{"formula": "clean (110) surface of RuAl", "case": "N atom (bonded to 2 C and Si, and to Ru of the surface; one of 2 alike) of intact adsorbed SiH2(NMe2)2, adsorbed at a surface density of 1.00 × 10¹⁴ per cm²", "xc": "RPBE ΔSCF on r²SCAN+rVV10 geometries", "remark": "not checked against measurements; at best metastable, as a reacted form is lower", "core-level N 1s binding-energy shift (relative to N bonded to 2 C and Si in gaseous SiH2(NMe2)2, after adding the adsorbate-free surface's work function) [eV]": -1.06}
{"formula": "hydroxylated monoclinic HfO₂(1̄11) surface (2.3 terminal OH/nm², 2.3 bridging OH/nm²)", "case": "N atom (bonded to H and 2 C) of intact adsorbed imidazole, adsorbed at a surface density of 0.76 × 10¹⁴ per cm²", "xc": "HSE06 ΔSCF on r²SCAN+rVV10 geometries", "remark": "not checked against measurements", "core-level N 1s binding-energy shift (relative to N bonded to H and 2 C in gaseous imidazole) [eV]": 0.38}
{"formula": "metal-insulator-metal stack (amorphous Al₂O₃, TiN(001) electrodes, O excess of 5.2 atoms/nm²)", "case": "N atom (bonded to 4 Ti at 1.96 to 2.05 Å; 4.7 Å from the defect's centre; in the electrode's outer plane) at Al on Ti's site (2.0 Å into the amorphous Al2O3 from the electrode's outer plane) in a stack", "xc": "LAK ΔSCF on r²SCAN geometries", "remark": "atoms' shifts narrowly missed their lab check; one small model of the interface; the stack has a lower, rebuilt form; includes a wider rearrangement of the stack; atoms move off their sites", "N 1s core-level shift relative to the same atom in the defect-free structure [eV]": -0.28}
{"formula": "bare Co(0001) slab", "case": "N atom (in C6H6N; bonded to H and C, and to 2 Co of the surface) of the adsorbed product of the step aniline → NHPh* + H* (aniline dissociates at a bond to H), adsorbed at a surface density of 1.19 × 10¹⁴ per cm²", "xc": "r²SCAN ΔSCF on r²SCAN+rVV10 geometries", "remark": "not checked against measurements; the product may have lower forms", "core-level N 1s binding-energy shift (relative to N bonded to 2 H and C in gaseous aniline, after adding the adsorbate-free surface's work function) [eV]": -2.05, "initial-state part of the N 1s shift (relative to N bonded to 2 H and C in gaseous aniline, after adding the adsorbate-free surface's work function) [eV]": 1.62, "final-state (screening) part of the N 1s shift (relative to N bonded to 2 H and C in gaseous aniline, after adding the adsorbate-free surface's work function) [eV]": -3.67}
{"formula": "MgO", "sg": "Fm-3m", "case": "N on O's site next to a vacancy of O, charge -1, atom: N with 6 Mg at 2.05 to 2.06 Å, part of the defect", "xc": "r²SCAN ΔSCF", "remark": "such values missed their lab check", "N 1s core-level shift with respect to N_O in the -1 charge state [eV]": 0.00, "N 1s initial-state CLS vs. N_O (q = -1) [eV]": 0.13, "final-state screening term in ΔE_B(N 1s) relative to N_O(q = -1) [eV]": -0.13}
{"formula": "BN", "sg": "F-43m", "case": "O on N's site, charge -1, atom: N with 3 B at 1.48 to 1.49 Å, 5.4 Å from the defect", "xc": "HSE06 ΔSCF on r²SCAN geometries", "remark": "such values missed their lab check", "N 1s core-level shift relative to the perfect crystal [eV]": -2.65}
{"formula": "hydroxylated monoclinic ZrO₂ (1̄11) facet with 4.5 μ-OH groups per nm²", "case": "N atom (in C6H6N; bonded to H and C, and to Zr of the surface) of the adsorbed product of the step OH* + aniline → NHPh* + H2O, adsorbed at a surface density of 0.75 × 10¹⁴ per cm²", "xc": "r²SCAN ΔSCF on r²SCAN+rVV10 geometries", "remark": "not checked against measurements; the product may have lower forms", "N 1s binding energy shift relative to N bonded to 2 H and C in gas-phase aniline [eV]": -3.31, "initial-state part of the N 1s shift (relative to N bonded to 2 H and C in gaseous aniline) [eV]": -1.09, "final-state (screening) part of the N 1s shift (relative to N bonded to 2 H and C in gaseous aniline) [eV]": -2.22}
{"formula": "α-cristobalite SiO2(101) with 2.4 OSiMe3 and 2.4 OH per nm²", "case": "N atom (in a molecule with no bond to the surface; bonded to 2 C; accepting an H bond from O) of intact adsorbed pyridine, coverage 0.61 per nm²", "xc": "r²SCAN ΔSCF on r²SCAN+rVV10 geometries", "remark": "not checked against measurements; one of several forms of this termination", "core-level N 1s binding-energy shift (relative to N bonded to 2 C in gaseous pyridine) [eV]": -0.10, "initial-state part of the N 1s shift (relative to N bonded to 2 C in gaseous pyridine) [eV]": 0.92, "final-state (screening) part of the N 1s shift (relative to N bonded to 2 C in gaseous pyridine) [eV]": -1.02}